perovskite BaTiO₃ with 6 Ba replaced by Ca in a supercell of 8 formula units, one quasi-random cell, stress-free | HSE06 on r²SCAN+rVV10 geometries (remark: not checked against measurements; the perovskite cell's tilts and polarity may come from its cation order) | energy relative to 0.25 perovskite BaTiO3 + 0.75 perovskite CaTiO3 106.3 meV per formula unit